Tl3NdY2Se6 [C2/m] / r2SCAN+rVV10 / electron effective mass me* along the a direction: 0.52 mₑ / effective mass of electrons along the crystallographic b axis: 0.58 mₑ / out-of-plane (⊥ ab) electron effective mass m*: 6.0 mₑ
VNpCdO6 [C2/c] / r2SCAN / me* (23° from [100]): 1.2 mₑ / electron effective mass along [101]: 1.9 mₑ / effective mass of electrons along the crystallographic b axis: 3.2 mₑ
TcRbCsI6 [P312] / r2SCAN+rVV10 / me* in the ab plane: 15 mₑ / electron effective mass along the c axis: 18 mₑ
La4O4Se3 [Amm2] / r2SCAN / electron effective mass me* along the a direction: 0.11 mₑ / effective mass of electrons along the crystallographic b axis: 2.2 mₑ / electron effective mass along the c axis: 3.1 mₑ
PaRbF6 [Cmme] / r2SCAN+rVV10 / electron effective mass me* along the a direction: 2.9 mₑ
Ba2MnTe3 [Cmcm] / r2SCAN+rVV10 / electron effective mass me* along the a direction: 0.36 mₑ / effective mass of electrons along the crystallographic b axis: 0.63 mₑ / electron effective mass along the c axis: 0.71 mₑ
C15H11ClO [P-1] / r2SCAN+rVV10 / conduction-band effective mass at 12° to the b direction: 2.2 mₑ / me* (26° from [100]): 12 mₑ / conduction-band effective mass at 12° from [10−1]: 24 mₑ
C15H11ClO4 [P21] / r2SCAN+rVV10 / electron effective mass me* along the a direction: 3.0 mₑ / effective mass of electrons along the crystallographic b axis: 10 mₑ
CoTl2F4 [C2/m] / r2SCAN+U / electron effective mass me* along the a direction: 0.43 mₑ / out-of-plane (⊥ ab) electron effective mass m*: 0.68 mₑ / effective mass of electrons along the crystallographic b axis: 0.71 mₑ
SrAu2S4 [I41/a] / r2SCAN / me* in the ab plane: 0.85 mₑ / electron effective mass along the c axis: 2.2 mₑ
Na3VCO7P [P21/m] / r2SCAN+U / electron effective mass me* along the a direction: 0.58 mₑ / effective mass of electrons along the crystallographic b axis: 0.64 mₑ / electron effective mass along the c axis: 0.69 mₑ
VZnNaCl6 [P-31c] / r2SCAN+U / me* in the ab plane: 8.9 mₑ / electron effective mass along the c axis: 20 mₑ
Yb2ZnS2O14Te2 [P-1] / r2SCAN / me* (12° from [100]): 25 mₑ / conduction-band effective mass at 12° to the b direction: 35 mₑ
ZrSm3Li3Se8 [R-3m] / r2SCAN+rVV10 / me* in the ab plane: 0.45 mₑ / electron effective mass along the c axis: 1.2 mₑ
In2BiCsBr6 [R3] / r2SCAN+rVV10 / me* in the ab plane: 1.1 mₑ / electron effective mass along the c axis: 2.0 mₑ
C8H9NO [P-1] / r2SCAN+rVV10 / conduction-band effective mass at 16° from [01−1]: 0.97 mₑ / conduction-band effective mass at 3° from [011]: 2.3 mₑ / electron eff. mass (13° off the (100) normal): 5.8 mₑ
V2O4F [Cc] / r2SCAN+U / electron effective mass along the c axis: 0.95 mₑ / effective mass of electrons along the crystallographic b axis: 20 mₑ / electron effective mass perpendicular to the bc plane: 25 mₑ
Ac2Te2S [Cmc21] / r2SCAN+rVV10 / electron effective mass me* along the a direction: 0.30 mₑ / electron effective mass along the c axis: 0.73 mₑ / effective mass of electrons along the crystallographic b axis: 0.82 mₑ
Ac2CN3I [Cmmm] / r2SCAN / electron effective mass along the c axis: 0.59 mₑ / electron effective mass me* along the a direction: 1.3 mₑ / effective mass of electrons along the crystallographic b axis: 1.4 mₑ
Ba3P3N7 [P2/c] / r2SCAN / electron effective mass along a direction 17° from [001]: 1.8 mₑ / effective mass of electrons along the crystallographic b axis: 3.0 mₑ / electron eff. mass (17° off the (100) normal): 3.6 mₑ
TmSrIO6 [P-31c] / r2SCAN / me* in the ab plane: 0.63 mₑ / electron effective mass along the c axis: 0.93 mₑ
Y2SmRb3Se6 [C2/m] / r2SCAN+rVV10 / electron effective mass me* along the a direction: 0.48 mₑ / effective mass of electrons along the crystallographic b axis: 0.48 mₑ / out-of-plane (⊥ ab) electron effective mass m*: 0.70 mₑ
PmSI [R-3m] / r2SCAN+rVV10 / me* in the ab plane: 0.98 mₑ / electron effective mass along the c axis: 10 mₑ
CoCrF6 [P-1] / r2SCAN+U / conduction-band effective mass at 8° from [1−11]: 5.7 mₑ / conduction-band effective mass at 14° from [11−1]: 18 mₑ / conduction-band effective mass at 13° from [1−1−1]: 30 mₑ
AlInZnO4 [Cmcm] / r2SCAN / effective mass of electrons along the crystallographic b axis: 0.28 mₑ / electron effective mass along the c axis: 0.29 mₑ / electron effective mass me* along the a direction: 0.30 mₑ
TiNpTlO6 [P312] / r2SCAN / electron effective mass along the c axis: 42 mₑ
BiAgCl4 [C2/c] / r2SCAN+rVV10 / electron eff. mass (11° off the (100) normal): 1.3 mₑ / effective mass of electrons along the crystallographic b axis: 1.5 mₑ / electron effective mass along a direction 11° from [001]: 6.1 mₑ
TcP3 [Pnma] / r2SCAN / electron effective mass me* along the a direction: 0.92 mₑ / electron effective mass along the c axis: 1.0 mₑ / effective mass of electrons along the crystallographic b axis: 1.2 mₑ
Ta2NiCa2O8 [C2/c] / r2SCAN+U / electron effective mass along the c axis: 2.1 mₑ / effective mass of electrons along the crystallographic b axis: 2.9 mₑ
GaInNa2Br4 [P2/m] / r2SCAN+rVV10 / conduction-band effective mass at 11° from [101]: 0.46 mₑ / conduction-band effective mass at 14° from [10−1]: 0.70 mₑ / effective mass of electrons along the crystallographic b axis: 0.71 mₑ
SnNa4Se4 [P-421c] / r2SCAN+rVV10 / me* in the ab plane: 0.30 mₑ / electron effective mass along the c axis: 0.32 mₑ
Cd4RbP3 [R-3m] / r2SCAN+rVV10 / me* in the ab plane: 0.069 mₑ / electron effective mass along the c axis: 0.33 mₑ